compound & system & functional & remark & Ga-Se distance for Ga with 4 neighbors [Å] & Ga-Te distance for Ga with 4 neighbors [Å] & In-Te distance for In with 6 neighbors [Å] & In-Se distance for In with 6 neighbors [Å] \\
\hline
GaInSeTe$_2$ monolayer (α-In$_2$Se$_3$ type, Te-Ga-Se-In-Te bottom to top) & optimized from a polar initial structure, lower metal tetrahedrally and upper metal octahedrally coordinated & r2SCAN+rVV10 & not checked against measurements & 2.33 & 2.69 & 2.84 & 2.91 \\